DFT results

formula	case	method	mean distance from P to 3 C neighbours (for the defect's P) [Å]
3C-carborundum	phosphorus dopant on a silicon site adjacent to a missing carbon atom, 3C polytype, charge +2, C3v symmetry	HSE06 at r2SCAN's lattice	1.823